Computed values

When neutral Sc on the Fe site (ScFe) in Sc2FeAu (P4/mmm) (pure-element reservoirs, 32-atom supercell) is calculated with HSE06 (remark: doubtful: it includes the strain energy of another functional's geometry), the formation energy is 1.0 eV. We ran PBEsol+SOC on LaPdRh3Hg (R3m) (remark: doubtful: it includes the strain energy of another functional's geometry) and found that its heat of formation is -0.3 eV atom⁻¹. We ran HSE06 on a Ta2Co(1 0 0) slab (I4/mcm) (6.1-Å-thick slab) and found that its calculated band gap is 0.0 eV. Measurements on bulk Ta2Co (C16, I4/mcm) find a band gap of 0 eV (a metal, no gap). We ran r2SCAN on a Ti3Ga2N(0 0 1) slab (P4132) (5.1-Å-thick slab) and found that its surface energy σ is 2.2 J/m^2. When an Ag2Al(0 1 0) slab (P21/m) (10.4-Å-thick slab) is calculated with HSE06, the calculated band gap is 0.0 eV. We ran GAM on HgP2 (Pna21) and found that its harmonic average of the effective mass of holes over crystal directions is 0.474 m₀. We ran PET-OMat-S (machine-learned potential) on MoPd2Au2 (P-3m1) and found that its lowest zone-centre optic mode frequency (negative when imaginary) is 27.40 cm^-1. We ran r2SCAN on Ga substituting for Ge (site 1 of 2) in BeCdGe2As4 (I-4) (1 in 10) and found that its lattice constant a is 5.658 Å, its unit-cell parameter c is 11.20 Å, its average nearest-neighbor distance at the 4-coordinate dopant site is 2.469 Å and its change in average atomic volume is -0.122 %.